Computed values

1. amorphous Al2O3 with 7.2 OH per nm², reaction O-H* + WF6 → O-WF5* + HF at a full inhibitor layer of aniline (bound by aniline + OH* → C6H6N* + H2O; 4.5 per nm²), 1.11 nm² cell: r2SCAN+rVV10 (remark: an unconfirmed saddle; one patch of a glass that a learned potential made; the slab has a lower form) q_B(reacting O, TS) from Bader charge analysis -1.53 e, q_B(reacting H, TS) from Bader charge analysis 0.68 e, q_B(reacting W, TS) from Bader charge analysis 3.04 e, q_B(reacting F, TS) from Bader charge analysis -0.76 e
2. amorphous HfO2 with 6.7 OH per nm², reaction O-[C3H9Si]* + Hf(MeCp)2Me2 → O-Hf(MeCp)2Me* + [C3H9Si]Me (Hf(MeCp)2Me2 = dimethylbis(methylcyclopentadienyl)hafnium) at a full inhibitor layer of (dimethylamino)trimethylsilane (bound by SiMe3(NMe2) + H* → SiC3H9* + C2H7N; 2.5 per nm²), less one molecule per cell,, 1.19 nm² cell: r2SCAN+rVV10 (remark: an unconfirmed saddle; one patch of a glass that a learned potential made) q_B(reacting O, TS) from Bader charge analysis -1.52 e, q_B(reacting Si, TS) from Bader charge analysis 2.94 e, q_B(reacting Hf, TS) from Bader charge analysis 2.23 e, q_B(reacting C, TS) from Bader charge analysis -0.55 e
3. hydroxylated (0001) surface of α-quartz SiO2 with 9.7 geminal Si-OH groups per nm², etch step (*O)2SiF2 + NH3(g) → (*O)SiF2(NH2) + *OH (NH3 breaking the Si-O back bond), A_cell = 1.44 nm²: r2SCAN+rVV10 (remark: charges from the smooth valence density) Bader charge Q_B (reacting O, TS) -1.54 e, Bader charge Q_B (reacting Si, TS) 3.24 e, Bader charge Q_B (reacting N, TS) -1.58 e, Bader charge Q_B (reacting H, TS) 0.55 e